Computed values

Crystal; System; Theory; Remark; Result
amorphous HfO2 with 6.7 OH/nm²; "reaction [C6H4FN]H* + Hf(NMe2)4 → [C6H4FN]Hf(NMe2)3* + HNMe2 (Hf(NMe2)4 = tetrakis(dimethylamido)hafnium) at a full inhibitor layer of FC6H4NH2 (bound by FC6H4NH2 + OH* → C6H5NF* + H2O; 3.3 per nm²), 1.19 nm² surface unit cell"; HSE06-D3(BJ)//r2SCAN+rVV10; "not checked against measurements; an unconfirmed saddle; one patch of a glass that a learned potential made; other bonds change too"; "ΔE_TS (vs. separated reactants) 0.37 eV; E_TS − E_IS, with the adsorbed state as initial state (IS) 1.22 eV"
amorphous SiO2 with 4.1 OH/nm²; reaction AlHMe2 → AlC2H6* + H* (AlHMe2 = hydridodimethylaluminium), 1.45 nm² surface unit cell; HSE06-D3(BJ)//r2SCAN+rVV10; "not checked against measurements; one patch of a glass that a learned potential made; the slab has a lower form"; final-state energy with products adsorbed, relative to reactants at infinite separation -2.22 eV